{"formula": "TaRu2Ti", "sg": "Fm-3m", "xc": "DFT (PBEsol)", "elastic stiffness coefficient c44 [GPa]": 93.92, "ν_VRH": 0.357, "polycrystalline P-wave velocity [km s⁻¹]": 5.481, "aggregate shear-wave velocity V_S [km s⁻¹]": 2.582, "Debye temperature (elastic) [K]": 352.2}
{"formula": "cubic Cs2AgRhCl6", "sg": "Fm-3m", "xc": "DFT (PBEsol)", "elastic stiffness coefficient c44 [GPa]": 15.66, "ν_VRH": 0.324, "polycrystalline P-wave velocity [km s⁻¹]": 3.581, "aggregate shear-wave velocity V_S [km s⁻¹]": 1.826, "Debye temperature (elastic) [K]": 208.1}
{"formula": "tetragonal ordered InP0.6Sb0.4", "sg": "I-4m2", "xc": "DFT (PBEsol)", "elastic stiffness coefficient c44 [GPa]": 32.46, "ν_VRH": 0.298, "Vickers hardness predicted by an empirical model [GPa]": 3.853, "polycrystalline P-wave velocity [km s⁻¹]": 4.117, "aggregate shear-wave velocity V_S [km s⁻¹]": 2.207, "Debye temperature (elastic) [K]": 239.2}
{"formula": "rhombohedral LaTlS2", "sg": "R-3m", "xc": "PET-MAD-S 1.6 (machine-learned potential)", "elastic stiffness coefficient c44 [GPa]": 20.00, "ν_VRH": 0.302, "polycrystalline P-wave velocity [km s⁻¹]": 3.373, "aggregate shear-wave velocity V_S [km s⁻¹]": 1.797, "Debye temperature (elastic) [K]": 193.8}